DFT results

An In atom (in C2H6In; bonded to 2 C, and to 2 O of the surface) of reacted InMe3 (split into C2H6In (on O) and CH3 (on Ge)) on Ge(100)-(2×1), with one OH and one H on each dimer, and every OH on the same side of the row (coverage 0.78 per nm²) was studied in r²SCAN ΔSCF on r²SCAN+rVV10 geometries (remark: not checked against measurements; other products may be lower), where its ΔBE(In 3d5/2) vs. In bonded to 3 C in InMe3(g) equals -0.92 eV, its ΔEIS(In 3d5/2) relative to In bonded to 3 C in gaseous InMe3 equals 0.54 eV and its screening contribution to the In 3d5/2 binding-energy shift relative to gas-phase TMIn (In bonded to 3 C) equals -1.46 eV.
Within HSE06 ΔSCF on r²SCAN+rVV10 geometries, an In atom (in C2H6In; bonded to 2 C, and to 2 O of the surface) of the adsorbed product of the step InMe3 → InMe2* + Me* on bare (110) surface of rutile TiO2 (adsorbed at an areal density of 0.87/nm²) (remark: not checked against measurements; the product may have lower forms) is found to have a ΔBE(In 3d5/2) vs. In bonded to 3 C in InMe3(g) of 0.14 eV.
An In atom (in C2H6InO3; bonded to 2 C, and to 2 O of the surface) of the adsorbed product of the step O-InMe2* + O3 → O-InMe(CH2-OOOH)* (earlier: InMe3 binds at O-H and loses Me as CH4) on bixbyite-phase In2O3(111) after hydroxylation, with 3.4 OH/nm² in bridging positions (adsorbed at an areal density of 0.56/nm²) was studied in PBEsol ΔSCF on r²SCAN+rVV10 geometries (remark: not checked against measurements; the product may have lower forms), where its ΔBE(In 3d5/2) vs. In bonded to 3 C in InMe3(g) equals -1.33 eV.
A surface In atom (bonded to 3 As, and to Cl of the adsorbate; 0.5 Å below the adsorbate-free surface's top heavy atom) beside intact adsorbed MoO2Cl2 on clean In0.5Ga0.5As(110) slab (adsorbed at an areal density of 0.69/nm²) was studied in r²SCAN ΔSCF on r²SCAN+rVV10 geometries (remark: its lab check passed, but had no case like this; the alloy is an ordered stand-in), where its In 3d5/2 BE shift from the substrate signal equals 0.20 eV, its In 3d5/2 BE shift from the substrate line (initial-state part only) equals -0.02 eV and its core-hole screening contribution to the In 3d5/2 BE shift relative to the substrate signal equals 0.22 eV.